Computed values

Formula	System	Functional	Remark	Result
decomposition of surface-bound CH$_{3}$NH$_{2}$ to surface-bound CH$_{3}$NH and hydrogen adatom on Ru(10$\bar{1}$5)	-	harmonic transition-state theory on optB88-vdW//rev-vdW-DF2	the same calculation in rev-vdW-DF2 missed its lab check on barriers	log10 of the forward rate constant in s⁻¹ (200 °C) 4.8; log10 of the forward rate constant in s⁻¹ (300 °C) 6.2; log10 of the forward rate constant in s⁻¹ (400 °C) 7.2; log10 of the backward rate constant in s⁻¹ (300 °C, per site at unit coverages) 0.8; log10 of the reaction probability per collision from the gas (300 °C) 0.0
gas-phase ion-pair formation e⁻ + AlH3(PMe3) → AlH3⁻ + PMe3⁺ + e⁻	-	ωB97M-V//ωB97X-D3(BJ)	not checked against measurements	thermochemical threshold energy at 0 K 8.60 eV
amorphous HfO2	one H2 molecule, at one cell's bottleneck, centred 1.46 Å from the nearest atom of the undisturbed glass, closest contact H to O 1.70 Å, at the transition state	r2SCAN+rVV10	a learned potential made the glass; bonds of the glass change; for the intact gas, which may also react with the glass; the gas reacts beyond the saddle; a lower path may be missing	Bader charge of the molecule -0.02 e; bond length in the molecule 0.755 Å; largest displacement of an atom of the glass 0.66 Å; strain energy of the glass 1.28 eV
unsaturated bond on a C atom bonded to three Si atoms, close to the interface of Al$_{2}$O$_{3}$ on 4H-SiC(0001)	1.0 Å into the 4H-SiC from interface 2, the C face, (000-1), of 4H-SiC against Al2O3, total charge 0, reaction: among the atoms of C• + H2, a step that breaks C-H and Al-H and forms C-H, Al-H and Al-H	r2SCAN + transition-state theory with a kT/h prefactor	one path at one site in one model; a more direct path may be much lower; an end point may not be fully relaxed; more than one step, with one saddle converged; the same calculation in HSE06 missed its lab check	log10 of the zero-point-corrected reverse rate per second (at 125 °C) 3.2; log10 of the zero-point-corrected reverse rate per second (at 400 °C) 7.4
Mn replacing Si at the (011) twin boundary in NiSi with the MnP structure	substituting for Si 2.0 Å from the boundary plane, one solute atom per 0.66 nm²	DFT (r2SCAN)	not checked against measurements	segregation energy from a substitutional site in bulk NiSi (negative if bound) 0.21 eV
transition state of the gas-phase reaction Si(CH3)2(N(CH3)2)2 + HOSiH2OSiH2OH → Si(CH3)2(N(CH3)2)(OSiH2OSiH2OH) + HN(CH3)2	singlet path; second reactant: a molecular model of a pair of neighbouring silanols; surface modeled: silica	ωB97X-D3(BJ)	-	H-N distance (forming bond) 1.03 Å; H-N Mayer bond order (forming bond) 0.89
free-standing α-PbO$_{2}$-type (Pbcn) GeO$_{2}$(001) slab with 5 cation layers	indexed on a 4.3 × 5.3 × 4.8 Å cell, bare	r2SCAN+rVV10	not checked against measurements	effective coordination number in cation layer 1 (counted from the surface, mean of both faces) 4.8; effective coordination number in cation layer 2 (counted from the surface, mean of both faces) 5.9; effective coordination number in cation layer 3 (counted from the surface, mean of both faces) 5.9
amorphous SiO2 between TiN(001) electrodes with 1.7 more O per nm²	Si atom (bonded to 3 O at 1.62 to 1.72 Å and 1 Si at 2.36 Å; 1.3 Å from the defect's centre; 3.5 Å into the amorphous SiO2 from the electrode's outer plane) at an O vacancy (3.8 Å into the amorphous SiO2 from the electrode's outer plane) in a stack	PBEsol ΔSCF on r2SCAN geometries	atoms' shifts narrowly missed their lab check; one small model of the interface; the frozen core made Si's shifts 12% too large in test molecules	core-level Si 2p binding-energy shift (relative to the same atom without the defect) -0.72 eV; initial-state part of the Si 2p shift (relative to the same atom without the defect) -0.10 eV; final-state (screening) part of the Si 2p shift (relative to the same atom without the defect) -0.62 eV